NF₃ on bare C-type (bixbyite) In₂O₃(111), molecularly adsorbed at 0.56 per nm²
functional: r2SCAN+rVV10
remark: at best metastable, as a reacted form is lower in r2SCAN+rVV10
minimum N-In distance between adsorbate N and surface In: 2.75 Å
largest change in d(F–N) from the free to the adsorbed molecule: -0.035 Å